First-principles data

Cd3Sb2 (Pn-3m) was studied in DFT-r2SCAN, where its atomic volume equals 30.9 Å^3/atom.